{"formula": "(101) surface of α-cristobalite SiO2 with 4.9 Q³ silanols/nm²", "case": "band of the C-H stretch of CH bonded to two C and Ru (5 modes per cell) at the reacting site after the step O-H* + RuCpEt(CO)2 → O-Ru(C5H5)(CO)2* + C2H6, 1.6 nm² cell", "xc": "rev-vdW-DF2", "remark": "such values missed their lab check in r2SCAN+rVV10; the product may have lower forms", "harmonic vibrational frequency (intensity-weighted average) [cm⁻¹]": 3160}